Compound  Symmetry  Case  Method  Calculated minimum vertical band gap [eV]
CIn4Cl6O  R3m  at 1 GPa  DD-RSH-CAM  3.593
BaSrTe2O8  P-3m1  -  DD-r²SCANH  6.761
Zn2GaAl3O8  Cm  -  HSE06@PBE  4.282
Ge2SnSiO8  Pmmm  -2% uniaxial deformation along [001]  GLLB-SC  3.826